Computed values

| Formula | Space group | Theory | Remark | Result |
|---|---|---|---|---|
| YN | F-43m | r2SCAN meta-GGA | - | shear modulus G 34 GPa; elastic modulus 93 GPa |
| TiVRe2(210) surface | Fm-3m | r2SCAN meta-GGA | - | work function 4.20 eV |
| Ti3N2(11-23) surface | R-3c | r2SCAN meta-GGA | on (11−23), O next to Ti, H to N | E_ads(dissociated H2O, adjacent fragments, r2SCAN) -2.77 eV |
| CsGdMgS3 | Cmcm | HSE06 hybrid DFT | - | calculated electronic band gap 3.87 eV |